DFT results

BaPd2Ge (space group Pmmn), (100) surface | learned potential, on a structure that it relaxed and DFT didn't | ML-potential ΔE_ads(CO) on the ML-relaxed, not DFT-relaxed, structure -1.23 eV
Y2Hf2N3 (space group R-3m), (10-17) surface | learned potential, on a structure that it relaxed and DFT didn't | ML-potential ΔE_ads(CO) on the ML-relaxed, not DFT-relaxed, structure -2.50 eV
tetragonal hafnium silicide (Hf3Si2) (space group P4/mbm), (100) facet | learned potential, on a structure that it relaxed and DFT didn't | ML-potential ΔE_ads(CO) on the ML-relaxed, not DFT-relaxed, structure -3.00 eV
tetragonal Fe-Pd compound Fe3Pd8 (1011) (space group I4/mmm), slab: large | learned potential, on a structure that it relaxed and DFT didn't | ML-potential ΔE_ads(CO) on the ML-relaxed, not DFT-relaxed, structure -1.55 eV
rhombohedral lithium manganese iodide (LiMnI3) (space group R-3), (01-15) facet, slab: large | learned potential, on a structure that it relaxed and DFT didn't | ML-potential ΔE_ads(CO) on the ML-relaxed, not DFT-relaxed, structure -0.40 eV | ML-potential ΔE_ads(H2O) on the ML-relaxed, not DFT-relaxed, structure -0.88 eV | CO adsorption energy minus H2O adsorption energy from a machine learning potential on its own optimised structure without DFT reoptimisation 0.48 eV
rhombohedral zirconium niobium carbide (ZrNbC2) (space group R-3m), (10-14) facet | learned potential, on a structure that it relaxed and DFT didn't | ML-potential ΔE_ads(CO) on the ML-relaxed, not DFT-relaxed, structure -0.62 eV
Tm2Ni2In (space group Cmmm), (010) surface | learned potential, on a structure that it relaxed and DFT didn't | ML-potential ΔE_ads(CO) on the ML-relaxed, not DFT-relaxed, structure -1.72 eV